Computed values

a-SiO2 slab with 4.1 surface OH per nm², reaction C2H2N3* + H2O → triazole + OH* at a full inhibitor layer of 1,2,4-triazole (bound by triazole + OH* → C2H2N3* + H2O; 3.4 per nm²), 1.45 nm² cell, gas at 10 Pa / transition-state theory on r2SCAN+rVV10 (remark: this method missed its lab check on layers' densities and losses; one patch of a glass that a learned potential made; the loss may only thin the layer; the slab has a lower form) / log₁₀ of the net reaction rate per surface site (s⁻¹) at 150 °C, side reactions ignored: 4.7 / log₁₀ of the net reaction rate per surface site (s⁻¹) at 250 °C, side reactions ignored: 4.2 / log₁₀ of the net reaction rate per surface site (s⁻¹) at 350 °C, side reactions ignored: 3.7 / log₁₀ of the net reaction rate per surface site (s⁻¹) at 450 °C, side reactions ignored: 3.3